{"formula": "Sr2MnO3Cl", "sg": "P4/nmm, No. 129", "xc": "r²SCAN", "magnetic moment [Bohr magnetons per atom]": 0.6}
{"formula": "Ca2BiPtO6", "sg": "P21/c", "xc": "r²SCAN", "magnetic moment [Bohr magnetons per atom]": 0.1}
{"formula": "LiMnI3", "sg": "C2/m", "xc": "r2SCAN+U+rVV10", "magnetic moment [Bohr magnetons per atom]": 0.0}
{"formula": "NiPt4", "sg": "I4/m, No. 87", "xc": "r²SCAN", "magnetic moment [Bohr magnetons per atom]": 0.5}